Calculated properties

- AcGaO3 (Pm-3m): G₀W₀@r2SCAN hole Fermi-surface complexity factor from one-shot GW 7.5, single-shot GW effective mass of holes in the lightest direction 1.51 m0, maximum directional hole effective mass (G₀W₀) 1.51 m0, assured hole complexity factor (G0W0) 2.8, assured G0W0 hole DOS effective mass 3.43 m0
- MgZn3O4 (Cm): G₀W₀@r2SCAN hole Fermi-surface complexity factor from one-shot GW 1.4, single-shot GW effective mass of holes in the lightest direction 1.42 m0, maximum directional hole effective mass (G₀W₀) 3.71 m0, assured hole complexity factor (G0W0) 1.4, assured G0W0 hole DOS effective mass 2.36 m0
- Ba2Ca2Bi2S (I4/mmm): G₀W₀@r2SCAN hole Fermi-surface complexity factor from one-shot GW 2.7, single-shot GW effective mass of holes in the lightest direction 0.14 m0, maximum directional hole effective mass (G₀W₀) 3.89 m0, assured hole complexity factor (G0W0) 2.7, assured G0W0 hole DOS effective mass 0.41 m0
- Mg3ZnO4 (Pm-3m): G₀W₀@r2SCAN hole Fermi-surface complexity factor from one-shot GW 19.3, single-shot GW effective mass of holes in the lightest direction 0.77 m0, maximum directional hole effective mass (G₀W₀) 0.77 m0, assured hole complexity factor (G0W0) 7.8, assured G0W0 hole DOS effective mass 2.91 m0
- cubic perovskite PbHfO3: G₀W₀@r2SCAN hole Fermi-surface complexity factor from one-shot GW 4.2, single-shot GW effective mass of holes in the lightest direction 1.11 m0, maximum directional hole effective mass (G₀W₀) 1.11 m0, assured hole complexity factor (G0W0) 3.0, assured G0W0 hole DOS effective mass 1.10 m0
- CaBi2Ta2O9 (Cmc21): G₀W₀@r2SCAN hole Fermi-surface complexity factor from one-shot GW 1.8, single-shot GW effective mass of holes in the lightest direction 3.49 m0, maximum directional hole effective mass (G₀W₀) 11.06 m0, assured hole complexity factor (G0W0) 0.5, assured G0W0 hole DOS effective mass 5.50 m0
- Ca3Bi2Te6 (R-3m): G₀W₀@r2SCAN hole Fermi-surface complexity factor from one-shot GW 0.9, single-shot GW effective mass of holes in the lightest direction 1.14 m0, maximum directional hole effective mass (G₀W₀) 7.82 m0, assured hole complexity factor (G0W0) 0.9, assured G0W0 hole DOS effective mass 1.46 m0
- Ca2Hf7O16 (R-3): G₀W₀@r2SCAN hole Fermi-surface complexity factor from one-shot GW 0.9, single-shot GW effective mass of holes in the lightest direction 3.14 m0, maximum directional hole effective mass (G₀W₀) 14.5 m0, assured hole complexity factor (G0W0) 0.9, assured G0W0 hole DOS effective mass 3.47 m0
- MgGa2SnN4 (I-42m): G₀W₀@r2SCAN hole Fermi-surface complexity factor from one-shot GW 2.6, single-shot GW effective mass of holes in the lightest direction 1.03 m0, maximum directional hole effective mass (G₀W₀) 1.08 m0, assured hole complexity factor (G0W0) 2.6, assured G0W0 hole DOS effective mass 2.01 m0
- In7AlAs8 (F-43m): G₀W₀@r2SCAN hole Fermi-surface complexity factor from one-shot GW 2.0, single-shot GW effective mass of holes in the lightest direction 0.48 m0, maximum directional hole effective mass (G₀W₀) 0.48 m0, assured hole complexity factor (G0W0) 2.0, assured G0W0 hole DOS effective mass 0.76 m0
- CdZnTe2 (R3m): G₀W₀@r2SCAN hole Fermi-surface complexity factor from one-shot GW 1.1, single-shot GW effective mass of holes in the lightest direction 0.32 m0, maximum directional hole effective mass (G₀W₀) 1.37 m0, assured hole complexity factor (G0W0) 1.1, assured G0W0 hole DOS effective mass 0.47 m0
- Zr3SnO8 (P-43m): G₀W₀@r2SCAN hole Fermi-surface complexity factor from one-shot GW 10.0, single-shot GW effective mass of holes in the lightest direction 3.80 m0, maximum directional hole effective mass (G₀W₀) 3.80 m0, assured hole complexity factor (G0W0) 10.0, assured G0W0 hole DOS effective mass 13.56 m0
- AlAsO4 (I-4): G₀W₀@r2SCAN hole Fermi-surface complexity factor from one-shot GW 3.1, single-shot GW effective mass of holes in the lightest direction 13.59 m0, maximum directional hole effective mass (G₀W₀) 18.82 m0, assured hole complexity factor (G0W0) 1.7, assured G0W0 hole DOS effective mass 13.55 m0
- Ba3Hf2O7 (I4/mmm): G₀W₀@r2SCAN hole Fermi-surface complexity factor from one-shot GW 3.5, single-shot GW effective mass of holes in the lightest direction 1.86 m0, maximum directional hole effective mass (G₀W₀) 3.93 m0, assured hole complexity factor (G0W0) 2.2, assured G0W0 hole DOS effective mass 4.12 m0
- GaAl3As4 (P-43m): G₀W₀@r2SCAN hole Fermi-surface complexity factor from one-shot GW 2.1, single-shot GW effective mass of holes in the lightest direction 0.52 m0, maximum directional hole effective mass (G₀W₀) 0.52 m0, assured hole complexity factor (G0W0) 2.1, assured G0W0 hole DOS effective mass 0.85 m0
- Sr2CdSbP (Cmc21): G₀W₀@r2SCAN hole Fermi-surface complexity factor from one-shot GW 1.5, single-shot GW effective mass of holes in the lightest direction 0.24 m0, maximum directional hole effective mass (G₀W₀) 2.00 m0, assured hole complexity factor (G0W0) 1.5, assured G0W0 hole DOS effective mass 0.71 m0